SbBr3 adsorbed on bare Cu(111) (coverage 1.14 per nm², intact) was studied in r2SCAN+rVV10 (remark: at best metastable, as a reacted form is lower in r2SCAN+rVV10), where its min. d(Br–Cu), adsorbate Br to surface Cu equals 2.54 Å and its largest change in Br-Sb bond length on adsorption equals 0.128 Å.